Computed values

Compound, Case, Method, Remark, Initial-state O 1s binding-energy shift (relative to its element's mean in the defect-free film) [eV], Initial-state O 1s binding-energy shift (relative to the same atom without the defect) [eV]
amorphous In-Ga-Zn oxide (In:Ga:Zn = 1:3:6), "O atom (bonded to 2 Ga and 1 Zn; 3.93 Å from the defect) at an O vacancy (charge +2; the missing O was bonded to 1 Ga and 2 Zn; nearest metals Zn at 2.3 Å, Zn at 2.4 Å, Ga at 2.5 Å, Zn at 2.9 Å and Ga at 3.0 Å)", r2SCAN, "not checked against measurements; a learned potential made the glass; without the cell's charged background, about 0.2 eV higher per unit of positive charge; with the core hole its sign may differ", 0.00, 0.02
amorphous oxide of In and Ga in the atomic ratio 1:2, "O atom (bonded to 2 In and 1 Ga; 3.03 Å from the defect) at an O vacancy (charge 0; the missing O was bonded to 2 In and 1 Ga; nearest metals In at 1.6 Å, Ga at 1.8 Å, In at 2.7 Å, Ga at 3.0 Å and Ga at 3.3 Å)", r2SCAN, not checked against measurements; a learned potential made the glass; with the core hole its sign may differ, 0.24, 0.28
a-In–Ga–Zn–O with cation ratio In:Ga:Zn = 1:1:2, "O atom (bonded to 1 In, 1 Ga and 1 Zn; to 2 In, 1 Ga and 1 Zn without the defect; 2.58 Å from the defect) at an O vacancy (charge +2; the missing O was bonded to 1 Ga and 3 Zn; nearest metals Zn at 2.1 Å, Zn at 2.3 Å, Ga at 2.9 Å, Zn at 2.9 Å and Zn at 3.4 Å)", r2SCAN, "not checked against measurements; a learned potential made the glass; without the cell's charged background, about 0.2 eV higher per unit of positive charge; with the core hole its sign may differ", 0.22, 0.11
am-Ga2O3, "O atom (bonded to 3 Ga; to 2 Ga without the defect; 3.76 Å from the defect) at an O vacancy (charge +2; the missing O was bonded to 3 Ga; nearest metals Ga at 1.9 Å, Ga at 2.4 Å, Ga at 2.7 Å, Ga at 3.0 Å and Ga at 3.2 Å)", r2SCAN, "not checked against measurements; a learned potential made the glass; without the cell's charged background, about 0.2 eV higher per unit of positive charge; with the core hole its sign may differ", 0.68, 0.42
amorphous In-Ga-Zn oxide (In:Ga:Zn = 10:1:1), "O atom (bonded to 3 In; 3.86 Å from the defect) at interstitial H (charge -1; as a hydroxyl; nearest metals Ga at 2.5 Å, In at 2.7 Å, In at 2.9 Å, In at 2.9 Å and In at 2.9 Å)", r2SCAN, "not checked against measurements; a learned potential made the glass; metals trap two of the electrons, and in HSE06 such forms are almost never as stable as charge +1; without the cell's charged background, about 0.2 eV higher per unit of positive charge; with the core hole its sign may differ", -0.54, 0.23
amorphous In-Ga-Zn oxide (In:Ga:Zn = 2:3:1), "O atom (bonded to 1 In and 2 Ga; to 2 In and 2 Ga without the defect; 3.09 Å from the defect) at an O vacancy (charge 0; the missing O was bonded to 3 In; nearest metals In at 1.4 Å, In at 2.1 Å, In at 2.2 Å, Ga at 3.1 Å and Zn at 3.3 Å)", r2SCAN, not checked against measurements; a learned potential made the glass; with the core hole its sign may differ, 0.49, -0.10
amorphous oxide of Ga and Zn in the atomic ratio 5:1, "O atom (bonded to 3 Ga; 2.85 Å from the defect) at an O vacancy (charge 0; the missing O was bonded to 3 Ga; nearest metals Ga at 1.5 Å, Ga at 1.7 Å, Ga at 2.9 Å, Ga at 3.0 Å and Zn at 3.5 Å)", r2SCAN, not checked against measurements; a learned potential made the glass; with the core hole its sign may differ, -0.46, -0.12
amorphous oxide of Ga and Zn in the atomic ratio 2:1, "O atom (bonded to 2 Ga and 1 Zn; 3.47 Å from the defect) at interstitial H (charge -1; as a hydroxyl; nearest metals Ga at 2.4 Å, Ga at 2.4 Å, Ga at 2.6 Å, Ga at 2.9 Å and Ga at 3.0 Å)", r2SCAN, "not checked against measurements; a learned potential made the glass; metals trap two of the electrons; includes a lasting rearrangement of the glass; without the cell's charged background, about 0.2 eV higher per unit of positive charge; with the core hole its sign may differ", 0.11, 0.09
a-In–Ga–Zn–O with cation ratio In:Ga:Zn = 2:1:2, "O atom (bonded to 2 In and 1 Zn; 2.68 Å from the defect) at interstitial H (charge -1; as a hydroxyl; nearest metals Ga at 2.3 Å, Zn at 2.4 Å, In at 2.9 Å, Zn at 3.1 Å and In at 3.3 Å)", r2SCAN, "not checked against measurements; a learned potential made the glass; the structure isn't a minimum in HSE06; metals trap two of the electrons, and in HSE06 such forms are almost never as stable as charge +1; includes a lasting rearrangement of the glass; without the cell's charged background, about 0.2 eV higher per unit of positive charge; with the core hole its sign may differ", -0.62, 0.11
amorphous In-Zn oxide (In:Zn = 1:1), "O atom (bonded to 2 In and 2 Zn; 3.18 Å from the defect) at interstitial H (charge -1; as H on metal; nearest metals In at 1.9 Å, In at 2.0 Å, In at 2.6 Å, In at 3.2 Å and In at 3.5 Å)", r2SCAN, "not checked against measurements; a learned potential made the glass; usually not the lowest form at this charge; without the cell's charged background, about 0.2 eV higher per unit of positive charge; with the core hole its sign may differ", -0.12, -0.01
amorphous In-Ga-Zn oxide (In:Ga:Zn = 1:3:2), "O atom (bonded to 2 Ga and 1 Zn; 2.87 Å from the defect) at an O vacancy holding one H (charge +1; as H on metal; the missing O was bonded to 2 Ga and 1 Zn; nearest metals Ga at 1.8 Å, Ga at 1.9 Å, Zn at 2.2 Å, Ga at 2.9 Å and Zn at 3.4 Å)", r2SCAN, "not checked against measurements; a learned potential made the glass; without the cell's charged background, about 0.2 eV higher per unit of positive charge; with the core hole its sign may differ", 0.10, 0.15
a-In–Ga–Zn–O with cation ratio In:Ga:Zn = 2:1:3, "O atom (bonded to 1 In, 1 Ga and 1 Zn; 3.10 Å from the defect) at an O vacancy holding one H (charge -1; as H on metal; the missing O was bonded to 1 In, 1 Ga and 1 Zn; nearest metals Zn at 1.7 Å, Ga at 1.7 Å, In at 2.3 Å, In at 2.8 Å and Zn at 3.2 Å)", r2SCAN, "not checked against measurements; a learned potential made the glass; it may ionize in a larger cell; metals trap two of the electrons, and in HSE06 such forms are almost never as stable as charge +1; without the cell's charged background, about 0.2 eV higher per unit of positive charge; with the core hole its sign may differ", -0.59, -0.27
amorphous oxide of Ga and Zn in the atomic ratio 1:5, "O atom (bonded to 1 Ga and 3 Zn; 3.50 Å from the defect) at interstitial H (charge -1; as a hydroxyl; nearest metals Zn at 2.5 Å, Zn at 2.5 Å, Zn at 2.8 Å, Zn at 2.9 Å and Ga at 3.0 Å)", r2SCAN, "not checked against measurements; a learned potential made the glass; metals trap two of the electrons, and in HSE06 such forms are almost never as stable as charge +1; includes a lasting rearrangement of the glass; without the cell's charged background, about 0.2 eV higher per unit of positive charge; with the core hole its sign may differ", 0.24, 0.10
a-In–Ga–Zn–O with cation ratio In:Ga:Zn = 4:1:1, "O atom (bonded to 2 In, 1 Ga and 1 Zn; 2.48 Å from the defect) at interstitial H (charge -1; as H on metal; nearest metals Ga at 1.6 Å, Zn at 1.8 Å, In at 2.5 Å, Zn at 2.7 Å and Ga at 3.1 Å)", r2SCAN, "not checked against measurements; a learned potential made the glass; usually not the lowest form at this charge; includes a lasting rearrangement of the glass; without the cell's charged background, about 0.2 eV higher per unit of positive charge; with the core hole its sign may differ", 0.20, -0.10
amorphous Ga-Zn oxide (Ga:Zn = 1:1), "O atom (bonded to 2 Ga and 2 Zn; 3.78 Å from the defect) at interstitial H (charge +1; as a hydroxyl; nearest metals Zn at 2.5 Å, Ga at 2.5 Å, Ga at 2.5 Å, Ga at 2.6 Å and Zn at 2.8 Å)", r2SCAN, "not checked against measurements; a learned potential made the glass; includes a lasting rearrangement of the glass; without the cell's charged background, about 0.2 eV higher per unit of positive charge; with the core hole its sign may differ", 0.91, 0.19
amorphous In-Ga oxide (In:Ga = 1:1), "O atom (bonded to 2 In and 1 Ga; 3.30 Å from the defect) at an O vacancy (charge +2; the missing O was bonded to 1 In and 2 Ga; nearest metals Ga at 1.8 Å, In at 1.9 Å, Ga at 2.9 Å, Ga at 3.2 Å and In at 3.7 Å)", r2SCAN, "not checked against measurements; a learned potential made the glass; without the cell's charged background, about 0.2 eV higher per unit of positive charge; with the core hole its sign may differ", -0.33, -0.45